Calculated properties

Q: What does RPBE//r²SCAN+rVV10 give for the etch step (*O)3Si(CH3) + H2O(g) → (*O)3Si(OH) + CH4(g) (H2O replacing CH3) on α-cristobalite SiO2(101) with 4.9 Si-CH3 per nm² (A_cell = 1.63 nm²) (remark: r2SCAN+rVV10 missed its lab check on barriers)?
A: The E(TS) − E(adsorbed reactants) is 2.31 eV, the E_TS (relative to separated reactants) is 2.42 eV, the reverse barrier from the adsorbed products is 3.52 eV and the largest forward energy span between any two states of the reaction profile, including desorption is 2.42 eV.

Task: estimate the rev-vdW-DF2//r²SCAN+rVV10 result for the etch step (*Si)3SiF + HCl(g) → (*Si)2SiClF + *SiH (HCl breaking the Si-Si back bond) on (111) surface of silicon with one H atop every top-layer Si atom (1.15 nm² slab cell) (remark: r2SCAN+rVV10 missed its lab check on barriers).
Answer: forward activation barrier starting from the adsorbed reactant 1.68 eV, E_TS relative to the separated reactants 1.47 eV and reverse barrier 1.60 eV

Q: What does r²SCAN+rVV10 give for the etch step (*Si)2(*SiH)GeH + H(g) → (*Si)(*SiH)GeH2 + *Si• (H• breaking the Ge-Si back bond, from the Ge side) on Si0.5Ge0.5(100)-(2×1), with one H on each dimer atom (at a site where one Ge atom starts bonded to H at 1.54, Si at 2.40, Si at 2.41, Si at 2.44 Å, 1.22 nm² cell) (remark: this method missed its lab check on barriers; no saddle was found; one random arrangement of the alloy; semilocal DFT tends to lower or remove radicals' barriers)?
A: The barrier height measured from the initial state of the reaction path is 0.00 eV.

Q: What does rev-vdW-DF2//r²SCAN+rVV10 give for the etch step (*N)2(*NH)Si(NH2) + HF(g) → (*N)2SiF(NH2)···*NH2 (HF adding across the Si-N back bond (to *NH), with a neighbouring group of the surface as the proton's relay) on a-Si₃N₄ with 4.3 NH₂/nm² and 4.3 NH/nm² (at the Si that starts bonded to N at 1.71, N at 1.71, N at 1.81 and N at 1.85 Å, 1.16 nm² cell) (remark: r2SCAN+rVV10 missed its lab check on barriers; a higher saddle may lie on the way; its edge-sharing tetrahedra may be unusually reactive; one patch of a glass that a learned potential made; one site of one small amorphous model; the saddle covers only a later part of the step; the surface is metastable, as it has a lower form)?
A: The forward barrier from the starting geometry of the path is 1.47 eV and the E_TS (relative to separated reactants) is 0.55 eV.